Computed values

the reactant complex of the gas-phase protolysis Ir(OH)3F3 + H2O → Ir(OH)4F2 + HF, quartet | ωB97X-D3(BJ) | r(Ir–F) of the scissile bond: 1.91 Å | Ir–F Mayer BO (bond cleaved in the reaction): 0.70 | r(H–O) of the scissile bond: 0.97 Å | H–O Mayer BO (bond cleaved in the reaction): 0.97 | Ir-O bond distance (bond that forms during the reaction): 3.66 Å | Ir–O Mayer BO (bond made in the reaction): 0.03